DFT results

1. molybdenum in Im-3m, no. 229, defect pair of silicon and off-center fluorine, each replacing one molybdenum atom,, 108-site supercell, pair separation 3.34 Å, lattice-site separation 2.73 Å, 1 common host neighbor, F coordinated by 5 Mo: r2SCAN shortest F-Mo distance 2.19 Å, displacement of F off the lattice site 1.04 Å
2. molybdenum hemicarbide in Pbcn, no. 60, bound F–vacancy pair, with the vacancy on the Mo site,, 3 Mo and 1 C around the fluorine atom: r2SCAN shortest F-Mo distance 2.07 Å, shortest F-C distance 2.33 Å, distance of F from the nearest ideal Mo site (a vacated one) 1.29 Å